Calculated properties

Cu4SiP8 [I41/a] | r²SCAN+rVV10, with faces that a learned potential relaxed and DFT didn't | nanoparticle formation energy ΔE_f at a size of 5 nm, using slab models relaxed only with a machine-learned interatomic potential -0.046 eV atom⁻¹
Zr₂Ag (001) surface [I4/mmm] | r²SCAN+rVV10 | work function φ 4.2 eV
Fe5Ga3Ge2 [C2/m] | r²SCAN | shear elastic modulus 46 GPa | Young's modulus of elasticity 122 GPa
MgB2O4 [Pbcn] | r²SCAN | mean atomic volume 10 Å³ per atom
CaGeO3 perovskite [Pnma] | the study of doping limits (r²SCAN, against HSE06's band edges) | n-type doping limit below the CBM -0.22 eV | p-type doping limit above the VBM 1.16 eV
Fe₂Ga₂S₅ [P3̄m1] | r²SCAN+rVV10 | mean atomic volume 19 Å³ per atom
AuGaTe (001) surface [P2₁/c] | r²SCAN | VBM depth below vacuum 5.1 eV
BaTe₂O₆ [Cmcm] | an optimally tuned hybrid (PBE-based, with a spin-orbit correction) | calculated band gap indirectness (E_dir − E_g) from the optimally tuned hybrid 0.68 eV
BeCN₂ (100) surface [I4̄m2] | band alignment in G0W0 (on r²SCAN's bands) | G₀W₀ ionization energy (IE) of the lowest-energy facet 7.82 eV | electron affinity χ of the lowest-energy surface from G_0W_0 1.28 eV
Ba₁₇PbCr₁₂S₃₆ [C2] | HSE06 | calculated bandgap energy 2.0 eV
BaIn₂Al₂ [I4/mmm] | r²SCAN+rVV10 | shear elastic modulus 34 GPa | Young's modulus of elasticity 83 GPa
V-phase Ti₄Ni₄Si₇ (100) surface, treated as non-magnetic | r²SCAN | γ_surf 2.0 J m⁻²